First-principles data

| formula | system | functional | remark | result |
|---|---|---|---|---|
| amorphous InGaZnO_x (In/Ga/Zn molar ratio 5/1/3) | Zn atom (neighbours O at 1.93, 1.96, 2.02 and 2.07 Å; nearest metal Zn at 3.00 Å; 3.52 Å from the defect) at interstitial H (charge +1; as a hydroxyl; nearest metals Zn at 2.4 Å, Ga at 2.4 Å, In at 2.4 Å, In at 2.5 Å and Zn at 2.6 Å) | HSE06 on r²SCAN geometries | such values missed their lab check; a learned potential made the glass; the sign means little, as η is near 1 | ⁶⁷Zn quadrupolar coupling constant C_Q -26.9 MHz; EFG asymmetry parameter η 0.86 |
| amorphous Ga-Zn oxide (Ga:Zn = 1:5) | Zn atom (bonded to 4 O at 1.86 to 2.22 Å), defect-free, quenched sample 5 | LAK on r²SCAN geometries | such values missed their lab check; a learned potential made the glass | ⁶⁷Zn quadrupolar coupling constant C_Q -40.8 MHz |
| In-Zn-O in the amorphous phase (In:Zn at. ratio 1:2) | Zn atom (bonded to 4 O at 1.90 to 2.03 Å), quenched sample no. 6, free of defects | LAK on r²SCAN geometries | such values missed their lab check; a learned potential made the glass | ⁶⁷Zn quadrupolar coupling constant C_Q 20.1 MHz |
| Ga-Zn-O in the amorphous phase (Ga:Zn at. ratio 2:1) | Zn atom (neighbours O at 1.91, 1.94, 1.98 and 2.15 Å; nearest metal Zn at 2.89 Å; 2.56 Å from the defect) at interstitial H (charge +1; as a hydroxyl; nearest metals Ga at 2.3 Å, Zn at 2.6 Å, Zn at 2.6 Å, Ga at 3.1 Å and Zn at 3.1 Å) | r2SCAN meta-GGA | such values missed their lab check; a learned potential made the glass | ⁶⁷Zn quadrupolar coupling constant C_Q 29.2 MHz; EFG asymmetry parameter η 0.30 |
| In-Zn-O in the amorphous phase (In:Zn at. ratio 1:1) | Zn atom (bonded to 4 O; 3.16 Å from the defect) at interstitial H (charge -1; as H on metal; nearest metals In at 1.8 Å, In at 1.9 Å, Zn at 2.9 Å, Zn at 3.0 Å and Zn at 3.2 Å) | HSE06 on r²SCAN geometries | such values missed their lab check; a learned potential made the glass; usually not the lowest form at this charge; the sign means little, as η is near 1 | ⁶⁷Zn quadrupolar coupling constant C_Q -25.4 MHz |
| amorphous InGaZnO_x (In/Ga/Zn molar ratio 3/1/2) | Zn atom (bonded to 4 O; 3.17 Å from the defect) at an O vacancy (charge +2; the missing O was bonded to 2 In, 1 Ga and 1 Zn; nearest metals In at 1.9 Å, Ga at 2.0 Å, In at 2.6 Å, In at 2.9 Å and Zn at 3.2 Å) | HSE06 on r²SCAN geometries | such values missed their lab check; a learned potential made the glass; includes a lasting rearrangement of the glass; the sign means little, as η is near 1 | ⁶⁷Zn quadrupolar coupling constant C_Q -21.9 MHz |
| In-Zn-O in the amorphous phase (In:Zn at. ratio 1:5) | Zn atom (bonded to 4 O; 2.91 Å from the defect) at interstitial H (charge -1; as H on metal; nearest metals In at 1.8 Å, Zn at 2.7 Å, In at 2.8 Å, Zn at 2.9 Å and Zn at 2.9 Å) | LAK on r²SCAN geometries | such values missed their lab check; a learned potential made the glass; usually not the lowest form at this charge; includes a lasting rearrangement of the glass | ⁶⁷Zn quadrupolar coupling constant C_Q 7.4 MHz |
| In-Zn-O in the amorphous phase (In:Zn at. ratio 1:3) | Zn atom (bonded to 3 O; to 4 O without the defect; 2.48 Å from the defect) at an O vacancy (charge 0; the missing O was bonded to 1 In and 3 Zn; nearest metals In at 1.7 Å, Zn at 1.8 Å, Zn at 2.1 Å, Zn at 2.5 Å and In at 3.3 Å) | HSE06 on r²SCAN geometries | such values missed their lab check; a learned potential made the glass; it may ionize in a larger cell | ⁶⁷Zn quadrupolar coupling constant C_Q 54.6 MHz |
| In-Zn-O in the amorphous phase (In:Zn at. ratio 2:1) | Zn atom (bonded to 4 O; 3.34 Å from the defect) at an O vacancy holding two H (charge 0; as two H on metals; the missing O was bonded to 4 In; nearest metals In at 2.1 Å, In at 2.3 Å, In at 2.4 Å, In at 2.8 Å and Zn at 3.7 Å) | LAK on r²SCAN geometries | such values missed their lab check; a learned potential made the glass | ⁶⁷Zn quadrupolar coupling constant C_Q -22.6 MHz |
| amorphous InGaZnO4 quenched at 3 K/ps | Zn atom (neighbours O at 1.96, 2.00, 2.06 and 2.22 Å; H at 1.74 Å; nearest metal In at 2.86 Å; 1.74 Å from the defect) at an O vacancy with one H 2.4 Å away (charge -1; as H on metal; the missing O was bonded to 2 Ga and 1 Zn; the metals nearest to the vacant site are Zn at 1.4 Å, Ga at 1.4 Å, Ga at 2.0 Å, Zn at 3.4 Å and Zn at 3.7 Å) | LAK on r²SCAN geometries | such values missed their lab check; a learned potential made the glass; it may ionize in a larger cell; metals trap two of the electrons, and in HSE06 such forms are almost never as stable as charge +1 | ⁶⁷Zn quadrupolar coupling constant C_Q 32.9 MHz; EFG asymmetry parameter η 0.15 |
| amorphous InGaZnO_x (In/Ga/Zn molar ratio 5/1/6) | Zn atom (bonded to 4 O; 3.60 Å from the defect) at interstitial H (charge +1; as a hydroxyl; nearest metals In at 2.4 Å, Zn at 2.5 Å, In at 2.6 Å, In at 2.7 Å and In at 3.0 Å) | r2SCAN meta-GGA | such values missed their lab check; a learned potential made the glass | ⁶⁷Zn quadrupolar coupling constant C_Q -22.5 MHz; EFG asymmetry parameter η 0.55 |
| amorphous InGaZnO_x (In/Ga/Zn molar ratio 2/1/1) | Zn atom (bonded to 4 O at 1.89 to 2.01 Å), quenched sample no. 8, free of defects | r²SCAN with semicore states | such values missed their lab check; a learned potential made the glass | ⁶⁷Zn quadrupolar coupling constant C_Q -20.4 MHz |
| amorphous In-Ga-Zn oxide (In:Ga:Zn = 2:1:3) | Zn atom (bonded to 4 O at 1.93 to 2.10 Å), defect-free, quenched sample 3 | LAK on r²SCAN geometries | such values missed their lab check; a learned potential made the glass | ⁶⁷Zn quadrupolar coupling constant C_Q 18.7 MHz |
| Ga-Zn-O in the amorphous phase (Ga:Zn at. ratio 1:1) | Zn atom (neighbours O at 1.95, 1.99 and 2.04 Å; H at 1.64 Å; nearest metal Zn at 2.84 Å; 1.64 Å from the defect) at interstitial H (charge -1; as H on metal; nearest metals Zn at 1.6 Å, Ga at 1.8 Å, Zn at 2.4 Å, Ga at 3.0 Å and Zn at 3.1 Å) | HSE06 on r²SCAN geometries | such values missed their lab check; a learned potential made the glass; usually not the lowest form at this charge | ⁶⁷Zn quadrupolar coupling constant C_Q 17.3 MHz; EFG asymmetry parameter η 0.30 |
| amorphous InGaZnO_x (In/Ga/Zn molar ratio 1/1/4) | Zn atom (bonded to 4 O; 3.91 Å from the defect) at an O vacancy (charge +2; the missing O was bonded to 1 In and 2 Zn; nearest metals Zn at 1.9 Å, Zn at 2.2 Å, Zn at 2.6 Å, In at 3.0 Å and In at 3.4 Å) | LAK on r²SCAN geometries | such values missed their lab check; a learned potential made the glass; the sign means little, as η is near 1 | ⁶⁷Zn quadrupolar coupling constant C_Q -19.5 MHz |
| amorphous InGaZnO_x (In/Ga/Zn molar ratio 1/4/1) | Zn atom (bonded to 4 O; 3.50 Å from the defect) at interstitial H (charge +1; as a hydroxyl; nearest metals Ga at 2.3 Å, Ga at 2.4 Å, Ga at 2.7 Å, Ga at 3.0 Å and Ga at 3.0 Å) | r2SCAN meta-GGA | such values missed their lab check; a learned potential made the glass | ⁶⁷Zn quadrupolar coupling constant C_Q -20.9 MHz; EFG asymmetry parameter η 0.59 |
| Ga-Zn-O in the amorphous phase (Ga:Zn at. ratio 1:2) | Zn atom (bonded to 4 O; to 5 O without the defect; 2.42 Å from the defect) at an O vacancy holding two H (charge 0; as two H on metals; the missing O was bonded to 1 Ga and 3 Zn; nearest metals Ga at 1.7 Å, Zn at 2.2 Å, Zn at 2.4 Å, Zn at 2.5 Å and Zn at 3.3 Å) | HSE06 on r²SCAN geometries | such values missed their lab check; a learned potential made the glass; includes a lasting rearrangement of the glass | ⁶⁷Zn quadrupolar coupling constant C_Q 23.6 MHz |
| amorphous InGaZnO_x (In/Ga/Zn molar ratio 1/3/6) | Zn atom (bonded to 4 O at 1.85 to 2.11 Å), quenched sample no. 6, free of defects | LAK on r²SCAN geometries | such values missed their lab check; a learned potential made the glass; the sign means little, as η is near 1 | ⁶⁷Zn quadrupolar coupling constant C_Q -27.5 MHz |
| amorphous In-Ga-Zn oxide (In:Ga:Zn = 1:1:2) | Zn atom (bonded to 4 O; 3.75 Å from the defect) at an O vacancy with one H 3.4 Å away (charge -1; as H on metal; the missing O was bonded to 1 Ga and 3 Zn; the metals nearest to the vacant site are Zn at 1.5 Å, Ga at 1.6 Å, Zn at 2.8 Å, Zn at 3.3 Å and Zn at 3.4 Å) | HSE06 on r²SCAN geometries | such values missed their lab check; a learned potential made the glass; metals trap two of the electrons, and in HSE06 such forms are almost never as stable as charge +1 | ⁶⁷Zn quadrupolar coupling constant C_Q 21.0 MHz |
| amorphous InGaZnO_x (In/Ga/Zn molar ratio 2/3/1) | Zn atom (bonded to 5 O at 1.99 to 2.23 Å), quenched sample no. 7, free of defects | r²SCAN with semicore states | such values missed their lab check; a learned potential made the glass | ⁶⁷Zn quadrupolar coupling constant C_Q 11.5 MHz |
| In-Zn-O in the amorphous phase (In:Zn at. ratio 5:1) | Zn atom (bonded to 5 O; to 4 O without the defect; 3.37 Å from the defect) at an O vacancy holding two H (charge 0; as two H on metals; the missing O was bonded to 3 In; nearest metals In at 1.8 Å, In at 2.3 Å, In at 2.4 Å, In at 3.1 Å and In at 3.3 Å) | LAK on r²SCAN geometries | such values missed their lab check; a learned potential made the glass | ⁶⁷Zn quadrupolar coupling constant C_Q 28.7 MHz |
| Ga-Zn-O in the amorphous phase (Ga:Zn at. ratio 5:1) | Zn atom (bonded to 4 O; 3.54 Å from the defect) at an O vacancy with one H 2.1 Å away (charge -1; as H on metal; the missing O was bonded to 3 Ga; the metals nearest to the vacant site are Ga at 1.5 Å, Ga at 1.7 Å, Ga at 2.5 Å, Ga at 3.5 Å and Zn at 3.5 Å) | LAK on r²SCAN geometries | such values missed their lab check; a learned potential made the glass; metals trap two of the electrons; the sign means little, as η is near 1 | ⁶⁷Zn quadrupolar coupling constant C_Q -20.4 MHz |
| amorphous InGaZnO_x (In/Ga/Zn molar ratio 3/2/1) | Zn atom (bonded to 4 O; 3.76 Å from the defect) at interstitial H (charge -1; as H on metal; nearest metals Ga at 1.6 Å, In at 2.3 Å, Zn at 2.7 Å, In at 2.8 Å and In at 3.3 Å) | LAK on r²SCAN geometries | such values missed their lab check; a learned potential made the glass; usually not the lowest form at this charge | ⁶⁷Zn quadrupolar coupling constant C_Q 46.7 MHz |